Simulation summary

With r2SCAN, we obtain for PdAu2Ga8 (C2/m, no. 12) a gallium 4p occupation number per atom of 2.0 and an occupied Ga 4p band center relative to the Fermi level of -4.12 eV.

Calculations on Rh3InAl2 (P4/mmm) with r2SCAN yield a dNN(Rh–Al) of 2.55 Å and a dNN(Rh–In) of 2.82 Å.